DFT results

- SiO2 (space group I41/amd): GGA-PBE total-energy difference E − E_P3221 234.6 meV atom⁻¹
- α-PbO2-type GeO2: rigid-ion Morse (force field) total-energy difference E − E_P3221 10.08 meV atom⁻¹
- monoclinic Se (space group #12): r²SCAN+D4 total-energy difference E − E_P3221 199.2 meV atom⁻¹